Calculated properties

compound & space group & system & method & remark & result \\
\hline
PbFCl-type gadolinium oxychloride & - & - & SevenNet-0 (machine-learned potential) & without LO-TO splitting & highest Γ-point phonon frequency 563 1/cm \\
Ba$_{2}$SrLa$_{3}$Ca$_{6}$ intermetallic & No. 107 & (110) plane strained biaxially by +3% & r2SCAN & - & mean atomic volume 47.5 Å^3/atom \\
Mg$_{2}$HgSSe$_{2}$ & No. 156 & - & WC & - & electron band mass 0.09 m_e \\
In$_{2}$AlNAs$_{2}$ & No. 156 & - & vdW-DF-C09 & doubtful: it includes the strain energy of another functional's geometry & ΔH$_{f}$ -0.13 eV per atom \\
SnSi5C6 & P-4m2 & - & HSE06 & - & calculated E$_{g}$ 1.93 eV \\
europium iridium germanide EuIr$_{2}$Ge$_{2}$ & No. 69 & - & r2SCAN & - & net magnetic moment μ 1.39 μB per atom \\
NbCrN & P4/nmm & +1% uniaxial strain along [001] & HSE06 & - & density of electronic states g(E) within roughly 0.2 eV on either side of the Fermi level 0.297 states/eV per atom; E$_{strain}$ 1.605 meV/atom; σ$_{uniaxial}$ (tensile > 0) 4.632 GPa \\
MgPtNiZn & I-4m2 & - & HSE12 & - & calculated E$_{g}$ 0.00 eV \\
Al$_{2}$Ga$_{2}$P$_{2}$NSb & No. 25 & - & PET-OMAD-S (machine-learned potential) & - & ΔH$_{f}$ -0.35 eV per atom \\
Ca2In3Sn & Cm & - & r2SCAN & - & EPC constant λ 0.561; conduction-electron mean free path at 300 K 5.233 nm \\
HfSn$_{3}$SSe$_{7}$ & No. 156 & - & r2SCAN+D3(BJ) & - & mean atomic volume 25.6 Å^3/atom \\
ScBSe$_{3}$ & No. 167 & - & PBEsol & - & mean atomic volume 21.8 Å^3/atom \\